According to r2SCAN+rVV10 with HSE06 band edges, the monolayer WSSe (Se side down)/Mg(10-10) interface (remark: this method failed a lab check: a barrier's change between two contacts, against spectra) has a φBn of 0.609 eV and a φBp of 1.32 eV.
According to r2SCAN+rVV10 with HSE06 band edges, GdTaO4(11-1) contacted by TiC(100) (remark: this method failed a lab check: a barrier's change between two metals on one substrate; 4f levels left out) has a φBn of 1.93 eV and a φBp of 3.67 eV.
According to r2SCAN+rVV10 with HSE06 band edges, Ba3P4(010) contacted by Ag(110) (remark: this method failed a lab check: a barrier's change between two metals on one substrate) has a φBn of 0.361 eV and a φBp of 0.709 eV.
According to r2SCAN+rVV10 with HSE06 band edges, Pm-3m TaIr3(100) on Imma MgB7(010) (remark: this method failed a lab check: a barrier's change between two metals on one substrate) has a φBn of 1.08 eV and a φBp of 1.07 eV.
According to r2SCAN+rVV10 with HSE06 band edges, Rh(111) deposited on LiCl(001) (rock salt structure) has a φBn of 4.17 eV.
At the r2SCAN+rVV10 with HSE06 band edges level, CaGeN2(100) contacted by YZn(100), fit 2 (remark: this method failed a lab check: a barrier's change between two metals on one substrate) shows a φBn of 1.69 eV and a φBp of 2.32 eV.
According to r2SCAN+rVV10 with HSE06 band edges, HgF2(100) contacted by TiN(100) (remark: this method failed a lab check: a barrier's change between two metals on one substrate) has a φBn of 0.245 eV and a φBp of 2.24 eV.
According to r2SCAN+rVV10 with HSE06 band edges, Cu2CdSnS4(001) contacted by TaS2(0001) (remark: this method failed a lab check: a barrier's change between two metals on one substrate) has a φBn of 0.591 eV and a φBp of 0.479 eV.